First-principles data

Compound, System, Theory, Remark, log10 of the uptake rate ratio of Cu(111) to SiO2 at 150 °C, log10 of the uptake rate ratio of Cu(111) to SiO2 at 250 °C
clean copper (111) versus OH-terminated amorphous SiO2 (4.1 OH/nm²), "initial uptake of tetrakis(ethylmethylamido)hafnium after the inhibitor (dimethylamino)trimethylsilane (100 Pa; a layer with a one-molecule gap in each cell wherever it stays), precursor supplied at 10 Pa", transition-state theory on rev-vdW-DF2//r²SCAN+rVV10 (no better than guessing on published processes), "this method missed its lab check on sticking probabilities; first steps on ideal surfaces, not a film's selectivity; one patch of a glass that a learned potential made; the slab has a lower form; this approach missed its lab check on selectivity; uptake on Cu(111) may be too high; uptake on SiO2 is rough", 10.0, 10.0